First-principles data

Crystal; Space group; Theory; Result
Ga1 Sn2 Y1; No. 123; r²SCAN; "5s orbital population per Sn atom (occupied states) 1.4; band center ε_5s − E_F of occupied Sn states -7.23 eV; 5p orbital population per Sn atom (occupied states) 2.5; band center ε_5p − E_F of occupied Sn states -3.23 eV"
Br10 O4 Pb9; No. 85; r2SCAN+rVV10; calculated E_g 3.10 eV